DFT results

## SiO2(101) (α-cristobalite, single SiOH: 4.9 nm⁻²), C atom (in C8H21N2Sn; bonded to 3 H and C; one of 3 alike) of the adsorbed product of the step O-H* + Sn(tBu)(NMe2)3 → O-Sn(tBu)(NMe2)2* + HNMe2, adsorbate coverage of 0.61 per nm²
HSE06 ΔSCF on r²SCAN+rVV10 geometries results
remark: not checked against measurements; the product may have lower forms
core-level C 1s binding-energy shift (relative to C bonded to 3 H and C in gaseous Sn(tBu)(NMe2)3): 0.25 eV

## monoclinic HfO2(-111) hydroxylated to 2.3 bridged and 2.3 terminal OH groups/nm², C atom (in C9H16HfN2; bonded to H, 2 C and Hf; one of 5 alike) of the adsorbed product of the step O-Hf(C5H5)(NMe2)2* + O → O-Hf(C5H5)(NMe2)(NMeCH2)* + OH (earlier: HfCp(NMe2)3 binds at O-H and loses NMe2 as HNMe2), adsorbate coverage of 0.76 per nm²
HSE06 ΔSCF on r²SCAN+rVV10 geometries results
remark: not checked against measurements; the product may have lower forms
core-level C 1s binding-energy shift (relative to C bonded to H, 2 C and Hf in gaseous HfCp(NMe2)3): -0.31 eV